formula, space group, case, functional, γ_surf [J m⁻²]
Ca1 Se4 Sn3 (110), Pm-3m, -, r²SCAN+rVV10, 0.4
Mn4 Nb1 Zr1 (11-20), R3m, -, r²SCAN+rVV10, 2.2
Sr2Mg3ZnP4, P-3m1, (0001) surface, r2SCAN, 0.7
chalcopyrite ZnSnAs2 (101), -, -, r²SCAN+rVV10, 0.8
ordered PbZr0.5Ti0.5O3 (001), I4mm, -, r2SCAN, 0.8
O1-NiO2 (0001), -, no spin, r²SCAN+rVV10, 0.2
Mn3 Ti1 V1 Zr1 (10-13), P-3m1, -, r2SCAN, 2.1
As3 Ir4 (010), Pnma, -, r2SCAN, 1.2